First-principles data

DD-r2SCAN gives Au at an interstitial site in α-alumina (net magnetization 1 μB (q = +2), 0 μB (q = +1)) (remark: the same atoms are lower as another defect; it has rearranged away from the named sites; such values missed their lab check) a vertical emission energy if radiative (electron capture at charge +2) of 4.48 eV, a vertical photoionization energy (electron release from charge +1) of 7.67 eV, a vertical emission energy if radiative (hole capture at charge +1) of 2.48 eV and a vertical photoionization energy (hole release from charge +2) of 5.67 eV. DFT-r2SCAN gives a vanadium-for-Si substitution in 4H-silicon carbide in P6_3mc (k configuration on the Si sublattice, M(q = 0) = 1 μ_B, M(q = -1) = 2 μ_B) (remark: such energies were too low in their lab check) a vertical emission energy if radiative (electron capture at charge 0) of 0.52 eV, a vertical photoionization energy (electron release from charge -1) of 1.18 eV, a vertical emission energy if radiative (hole capture at charge -1) of 1.42 eV and a vertical photoionization energy (hole release from charge 0) of 2.08 eV. DD-r2SCAN predicts that an Al-vacancy complex in silicon-I (net magnetization 1 μB (q = 0), 2 μB (q = -1)) (remark: the spin is unsure; such values missed their lab check) has a vertical emission energy if radiative (electron capture at charge 0) of 0.72 eV, a vertical photoionization energy (electron release from charge -1) of 0.80 eV, a vertical emission energy if radiative (hole capture at charge -1) of 0.35 eV and a vertical photoionization energy (hole release from charge 0) of 0.43 eV. HISS predicts that a Fe-for-Hf substitution in monoclinic hafnium oxide in P2_1/c (net magnetization 5 μB (q = +1), 4 μB (q = 0)) (remark: the spin is unsure; a lower electronic state was found; such values missed their lab check) has a vertical emission energy if radiative (electron capture at charge +1) of 3.92 eV. DFT-HSE06 gives a Te-for-O substitution in monoclinic zirconia in P2_1/c (on O bonded to 4 Zr at 2.21 Å on average, magnetization 1 μB per cell at charge +3 and 0 μB per cell at charge +2, not the lowest-energy form at charge +2) (remark: it has rearranged away from the named sites; one charge is never the lowest (negative U); such energies were too low in their lab check) a vertical emission energy if radiative (electron capture at charge +3) of 1.54 eV and a vertical photoionization energy (electron release from charge +2) of 3.98 eV. DD-r2SCAN gives a vanadium-for-Si substitution in beta-silicon nitride (net magnetization 0 μB (q = +1), 1 μB (q = 0)) (remark: such values missed their lab check) a vertical emission energy if radiative (electron capture at charge +1) of 4.75 eV, a vertical photoionization energy (electron release from charge 0) of 6.26 eV, a vertical emission energy if radiative (hole capture at charge 0) of 0.70 eV and a vertical photoionization energy (hole release from charge +1) of 2.20 eV. HISS predicts that a Cd-for-Si substitution in alpha-quartz silica (net magnetization 0 μB (q = 0), 1 μB (q = -1)) (remark: it has rearranged away from the named sites; a lower electronic state was found; such values missed their lab check) has a vertical emission energy if radiative (electron capture at charge 0) of 0.20 eV and a vertical photoionization energy (hole release from charge 0) of 8.77 eV. DD-r2SCAN predicts that Ru on Ga's site in wurtzite GaN in P63mc (net spin 1 μB at charge +2 and 0 μB at charge +1) (remark: such values missed their lab check) has a vertical emission energy if radiative (electron capture at charge +2) of 2.49 eV, a vertical photoionization energy (electron release from charge +1) of 3.45 eV, a vertical emission energy if radiative (hole capture at charge +1) of 0.24 eV and a vertical photoionization energy (hole release from charge +2) of 1.20 eV. DFT-HSE06 gives a Cd-for-Si substitution in zinc-blende SiGe (ordered alloy, total magnetic moment 2 μB for q = 0 and 1 μB for q = -1) (remark: the spin is unsure; such energies were too low in their lab check) a vertical emission energy if radiative (electron capture at charge 0) of 0.70 eV and a vertical photoionization energy (hole release from charge 0) of 0.39 eV. DFT-HSE06 predicts that a N-for-O substitution in beta-gallium oxide (on O bonded to 3 Ga at 1.91 Å on average, magnetization 0 μB per cell at charge +3 and 1 μB per cell at charge +2, not the lowest-energy form at charge +3) (remark: one charge is never the lowest (negative U); a lower electronic state was found; such energies were too low in their lab check) has a vertical emission energy if radiative (electron capture at charge +3) of 2.02 eV. DD-r2SCAN gives N on Al's site in wurtzite AlN in P63mc (net spin 1 μB at charge +3 and 0 μB at charge +2, in a metastable form at charge +2) (remark: such values missed their lab check) a vertical emission energy if radiative (electron capture at charge +3) of 4.60 eV, a vertical photoionization energy (electron release from charge +2) of 6.42 eV, a vertical emission energy if radiative (hole capture at charge +2) of 0.22 eV and a vertical photoionization energy (hole release from charge +3) of 2.05 eV. DD-r2SCAN gives a Mg-for-Hf substitution in HfZrO4 (HZO) in Pc (spin magnetic moments of 1 and 0 μB in charge states +1 and 0, respectively, metastable in charge state 0) (remark: the same atoms are lower as another defect; such values missed their lab check) a vertical emission energy if radiative (electron capture at charge +1) of 3.54 eV. DD-r2SCAN predicts that a monovacancy adjacent to F at an interstitial site in germanium-I (net magnetization 1 μB (q = 0), 2 μB (q = -1)) (remark: the spin is unsure; such values missed their lab check) has a vertical emission energy if radiative (electron capture at charge 0) of 0.36 eV, a vertical photoionization energy (electron release from charge -1) of 0.52 eV, a vertical emission energy if radiative (hole capture at charge -1) of 0.19 eV and a vertical photoionization energy (hole release from charge 0) of 0.34 eV. DD-r2SCAN predicts that an Ir-for-In substitution in cubic indium phosphide in F-43m (net magnetization 1 μB (q = +1), 2 μB (q = 0)) (remark: the spin is unsure; such values missed their lab check) has a vertical emission energy if radiative (electron capture at charge +1) of 0.57 eV, a vertical photoionization energy (electron release from charge 0) of 0.91 eV, a vertical emission energy if radiative (hole capture at charge 0) of 0.57 eV and a vertical photoionization energy (hole release from charge +1) of 0.91 eV. HISS gives a missing Zn atom in zincite (zinc oxide) (net magnetization 1 μB (q = -1), 0 μB (q = -2)) (remark: such values missed their lab check) a vertical emission energy if radiative (electron capture at charge -1) of 0.76 eV, a vertical photoionization energy (electron release from charge -2) of 2.75 eV, a vertical emission energy if radiative (hole capture at charge -2) of 0.71 eV and a vertical photoionization energy (hole release from charge -1) of 2.71 eV. DFT-r2SCAN predicts that Zn on Si's site in Si2N2O in Cmc21 (net spin 3 μB at charge +1 and 2 μB at charge 0, in a metastable form at charge 0) (remark: the spin is unsure; such energies were too low in their lab check) has a vertical emission energy if radiative (electron capture at charge +1) of 5.05 eV and a vertical photoionization energy (hole release from charge +1) of 0.58 eV.